DFT results

1. Hf-Co-Ir compound Hf3Co2Ir in Cmmm, #65: r2SCAN meta-GGA states at Fermi level with spin-orbit coupling 0.46 per eV per atom, cohesive energy with spin-orbit coupling 6.26 eV/atom